Q: What does r2SCAN give for an O atom (neighbours Ga at 1.87 Å (which has 4 O), Ga at 1.88 Å (5 O), Zn at 1.99 Å (4 O); 2.63 Å from the defect) at interstitial H (charge 0; as H on metal; nearest metals Zn at 1.8 Å, Zn at 1.9 Å, Ga at 2.5 Å, Zn at 2.8 Å and Ga at 3.2 Å) in amorphous InGaZnO4 (cooled at 3 K/ps) (remark: a learned potential made the glass; the structure isn't a minimum in HSE06; this form is never the stable one in HSE06)?
A: The isotropic ¹⁷O hyperfine coupling is -23.2 MHz, the principal ¹⁷O hyperfine value (smallest in size) is -11.7 MHz, the principal ¹⁷O hyperfine value (middle in size) is -11.8 MHz and the principal ¹⁷O hyperfine value (largest in size) is -46.2 MHz.